{"formula": "CoPd2", "sg": "Immm", "case": "+0.75% biaxial strain in the (001) plane", "xc": "MEAM (force field)", "atomic volume [Å³/atom]": 14}
{"formula": "Ni2 Pd1 Ti1", "sg": "P4/mmm", "xc": "SevenNet-0 (machine-learned potential)", "remark": "doubtful: it relaxed to a cell whose proportions differ from the given one's by over 8%", "atomic volume [Å³/atom]": 13}
{"formula": "Cu2 Hg1 S1 Se3 Si1", "sg": "Cm", "xc": "evGW@r²SCAN", "calculated minimum direct energy gap [eV]": 0.565}
{"formula": "Ag8 Ta1 Zr1", "sg": "Cmmm", "xc": "PBEsol", "calculated VBM–CBM gap [eV]": 0.0}
{"formula": "Co1 Gd1 Pb5", "sg": "P4/mmm", "xc": "PBEsol", "mass density [g/cm^3]": 11.69, "mean nearest-neighbor separation [Å]": 2.973, "cell length a [Å]": 4.730, "unit-cell edge length c [Å]": 7.946, "mean first-shell distance at the Pb site [Å]": 3.272}
{"formula": "C14H18Br2At2N2", "sg": "P-1", "case": "+1.5% uniaxial strain along [100]", "xc": "r2SCAN", "atomic volume [Å³/atom]": 13}
{"formula": "Ni1 Pt1 Ru4", "sg": "Pm", "case": "Pm order", "xc": "optPBE-vdW", "remark": "doubtful: it includes the strain energy of another functional's geometry", "energy relative to the Amm2 ordering [meV per atom]": -8.200}
{"formula": "As1 H1 Sr1 Zn1", "sg": "R3̄m", "case": "on the lattice of CaZnAsH", "xc": "PBEsol", "calculated minimum direct energy gap [eV]": 1.439}
{"formula": "Nb4P5", "sg": "I4/m", "case": "+0.5% biaxial strain in the (001) plane", "xc": "r2SCAN", "cell length a [Å]": 7.906, "unit-cell edge length c [Å]": 4.978, "mass density [g/cm^3]": 5.619, "mean nearest-neighbor separation [Å]": 2.498, "shortest bond length from Nb to its first coordination sphere [Å]": 2.498, "distance from Nb to its farthest first-shell neighbor [Å]": 2.632}
{"formula": "Ga2 La1 Pt1", "sg": "Cmmm", "xc": "HSE06", "near-Fermi-level density of states (DOS, window half-width ≈ 0.2 eV) [states/eV per atom]": 0.347}
{"formula": "Au1 C2 Na1", "sg": "P4/mmm", "case": "+1% biaxial strain in the (001) plane", "xc": "PET-MAD-S 1.6 (machine-learned potential)", "atomic volume [Å³/atom]": 18}
{"formula": "Mo2 Nb1 Se4 Te2", "sg": "P6̄m2", "case": "+1.6% uniaxial strain along [11-20]", "xc": "rev-vdW-DF2", "near-Fermi-level density of states (DOS, window half-width ≈ 0.2 eV) [states/eV per atom]": 0.480, "largest atomic spin magnetic moment [μB]": 0.014, "E_strain [meV per atom]": 0.970, "uniaxial stress (tension positive) [GPa]": 0.526}
{"formula": "KCuF6", "sg": "R-3", "xc": "PBEsol", "Hill-averaged shear modulus G_H [GPa]": 5.06, "E_VRH [GPa]": 13.70, "C11 [GPa]": 23.47, "C12 [GPa]": 9.91, "C13 [GPa]": 9.17, "C33 [GPa]": 41.12}
{"formula": "Mo1 Se4 Ti1", "sg": "Cmm2", "xc": "r²SCAN+rVV10", "near-Fermi-level density of states (DOS, window half-width ≈ 0.2 eV) [states/eV per atom]": 0.597}
{"formula": "Fe6 In1 Si1", "sg": "R3̄m", "case": "spins ferromagnetic", "xc": "HSE06", "magnetic moment per atom [μB per atom]": 2.0}
{"formula": "Re1 Se3 Te1 V1", "sg": "Pm", "case": "-1% biaxial strain in the (001) plane", "xc": "mTASK", "calculated VBM–CBM gap [eV]": 0.0}
{"formula": "Ge2 Ni1 Sr1", "sg": "Cmcm", "case": "+2.4% biaxial strain in the (010) plane, other dimensions held", "xc": "r2SCAN", "mean nearest-neighbor separation [Å]": 2.617, "shortest bond length from Ge to its first coordination sphere [Å]": 2.396, "distance from Ge to its farthest first-shell neighbor [Å]": 2.622}
{"formula": "1T-TiTe₂", "sg": "P3̄m1", "xc": "mBEEF", "near-Fermi-level density of states (DOS, window half-width ≈ 0.2 eV) [states/eV per atom]": 0.421, "avg. Fermi velocity v_F [10⁵ m/s]": 4.105}
{"formula": "La2Cd6SiGe", "sg": "Amm2", "xc": "HSE06", "near-Fermi-level density of states (DOS, window half-width ≈ 0.2 eV) [states/eV per atom]": 0.225}
{"formula": "In1 O1 P1 Zn1", "sg": "Pmc2₁", "case": "-0.75% uniaxial strain along [100]", "xc": "PBEsol", "calculated VBM–CBM gap [eV]": 0.0}
{"formula": "Na2ThAs2", "sg": "P-3m1", "xc": "r2SCAN", "B_0 [GPa]": 47}
{"formula": "Ca1 Co1 Ga2 Mg1", "sg": "P4/mmm", "xc": "PET-OMat-S (machine-learned potential)", "B_0 [GPa]": 59}
{"formula": "Hf1 S7 Se3 Sn4", "sg": "P3m1", "xc": "MACE-MPA-0 (machine-learned potential)", "remark": "doubtful: it includes the strain energy of another functional's geometry", "formation energy from the elements [eV per atom]": -0.6}
{"formula": "InGaAl8As4Bi6", "sg": "Pm", "xc": "r2SCAN", "mass density [g/cm^3]": 5.638, "mean nearest-neighbor separation [Å]": 2.584, "cell length a [Å]": 7.498, "lattice constant b [Å]": 4.325, "unit-cell edge length c [Å]": 17.92, "interaxial angle β in the conventional cell [deg]": 97.98}